Computed values

transition-state theory on PBEsol predicts that an Al adatom on Ir(110) (remark: the same calculation in r2SCAN+rVV10 missed its lab check on barriers) has a rate per path of hopping in the easiest direction (25 °C) of 9.9e+06 s⁻¹, a rate per path of hopping in the easiest direction (100 °C) of 1.2e+08 s⁻¹, a rate per path of hopping in the easiest direction (250 °C) of 2.2e+09 s⁻¹ and a rate per path of hopping in the easiest direction (400 °C) of 1.1e+10 s⁻¹.
transition-state theory on PBEsol with r2SCAN+rVV10's prefactor gives an individual cobalt adatom on a two-monolayer pseudomorphic rhenium film on Ru(0001) (remark: not checked against measurements; the added element's arrangement is assumed) a rate per path of hopping in the easiest direction (25 °C) of 2.7e+06 s⁻¹, a rate per path of hopping in the easiest direction (100 °C) of 4.3e+07 s⁻¹, a rate per path of hopping in the easiest direction (250 °C) of 1e+09 s⁻¹ and a rate per path of hopping in the easiest direction (400 °C) of 5.9e+09 s⁻¹.
transition-state theory on r2SCAN+rVV10 predicts that one adsorbed W atom on a (111)-oriented Ag substrate compressed by 1.5% along both in-plane directions (remark: not checked against measurements; only a scale, as the barrier is under 3 kT) has a rate per path of hopping in the easiest direction (25 °C) of 2.8e+11 s⁻¹, a rate per path of hopping in the easiest direction (100 °C) of 3.6e+11 s⁻¹, a rate per path of hopping in the easiest direction (250 °C) of 4.9e+11 s⁻¹ and a rate per path of hopping in the easiest direction (400 °C) of 5.7e+11 s⁻¹.
transition-state theory on r2SCAN+rVV10 with PBEsol's prefactor predicts that a single Ru adatom on one layer of pseudomorphic Ti on Ta(110) (remark: not checked against measurements; the added element's arrangement is assumed) has a rate per path of hopping in the easiest direction (25 °C) of 2100 s⁻¹, a rate per path of hopping in the easiest direction (100 °C) of 120000 s⁻¹, a rate per path of hopping in the easiest direction (250 °C) of 1.3e+07 s⁻¹ and a rate per path of hopping in the easiest direction (400 °C) of 1.7e+08 s⁻¹.
transition-state theory on PBEsol gives an Au adatom on Pd(100) (remark: the same calculation in r2SCAN+rVV10 missed its lab check on barriers) a rate per path of hopping in the easiest direction (25 °C) of 2.6 s⁻¹, a rate per path of hopping in the easiest direction (100 °C) of 650 s⁻¹, a rate per path of hopping in the easiest direction (250 °C) of 350000 s⁻¹ and a rate per path of hopping in the easiest direction (400 °C) of 1.1e+07 s⁻¹.
transition-state theory on PBEsol with r2SCAN+rVV10's prefactor predicts that a single cobalt adatom supported on monolayer PtS2 in the 1T phase (remark: the same calculation in r2SCAN+rVV10 missed its lab check on barriers) has a rate per path of hopping in the easiest direction (25 °C) of 9.6e+06 s⁻¹, a rate per path of hopping in the easiest direction (100 °C) of 1.3e+08 s⁻¹, a rate per path of hopping in the easiest direction (250 °C) of 2.7e+09 s⁻¹ and a rate per path of hopping in the easiest direction (400 °C) of 1.4e+10 s⁻¹.
transition-state theory on RPBE with r2SCAN+rVV10's prefactor gives a Cu adatom on Re(0001) (remark: the same calculation in r2SCAN+rVV10 missed its lab check on barriers; only a scale, as the barrier is under 3 kT) a rate per path of hopping in the easiest direction (400 °C) of 1.4e+11 s⁻¹.
transition-state theory on RPBE with r2SCAN+rVV10's prefactor predicts that a single zinc atom on the TiN(111) surface capped by a full NH monolayer at the lattice sites of the next nitrogen layer (remark: the same calculation in r2SCAN+rVV10 missed its lab check on barriers; an idealized termination; only a scale, as the barrier is under 3 kT) has a rate per path of hopping in the easiest direction (25 °C) of 6.6e+11 s⁻¹, a rate per path of hopping in the easiest direction (100 °C) of 6.6e+11 s⁻¹, a rate per path of hopping in the easiest direction (250 °C) of 6.6e+11 s⁻¹ and a rate per path of hopping in the easiest direction (400 °C) of 6.6e+11 s⁻¹.
transition-state theory on RPBE predicts that a single W adatom on Cu(111) with Ge in a quarter of its top layer (remark: not checked against measurements; the adatom is metastable, as it's lower once it enters or rearranges the surface; functionals disagree on its spin; the added element's arrangement is assumed; the prefactor is assumed, and may be tenfold off; only a scale, as the barrier is under 3 kT) has a rate per path of hopping in the easiest direction (100 °C) of 3.9e+11 s⁻¹, a rate per path of hopping in the easiest direction (250 °C) of 1.3e+12 s⁻¹ and a rate per path of hopping in the easiest direction (400 °C) of 2.7e+12 s⁻¹.
transition-state theory on r2SCAN+rVV10 gives a F adatom on Pt(111) (remark: this method missed its lab check on barriers; the program warned about an electronic state) a rate per path of hopping in the easiest direction (25 °C) of 4.9e+09 s⁻¹, a rate per path of hopping in the easiest direction (100 °C) of 1.8e+10 s⁻¹ and a rate per path of hopping in the easiest direction (250 °C) of 7.9e+10 s⁻¹.
transition-state theory on r2SCAN+rVV10 gives a Rh adatom on Nb(110) (remark: this method missed its lab check on barriers) a rate per path of hopping in the easiest direction (25 °C) of 7500 s⁻¹, a rate per path of hopping in the easiest direction (100 °C) of 350000 s⁻¹, a rate per path of hopping in the easiest direction (250 °C) of 2.7e+07 s⁻¹ and a rate per path of hopping in the easiest direction (400 °C) of 3.1e+08 s⁻¹.
transition-state theory on rev-vdW-DF2 predicts that Mo/graphene (single adatom) at 3% biaxial tension (remark: the same calculation in r2SCAN+rVV10 missed its lab check on barriers; assumes that the spin changes freely along the path; functionals disagree on its spin; the prefactor is assumed, and may be tenfold off) has a rate per path of hopping in the easiest direction (25 °C) of 2.1e+06 s⁻¹, a rate per path of hopping in the easiest direction (100 °C) of 5.2e+07 s⁻¹, a rate per path of hopping in the easiest direction (250 °C) of 2.2e+09 s⁻¹ and a rate per path of hopping in the easiest direction (400 °C) of 1.9e+10 s⁻¹.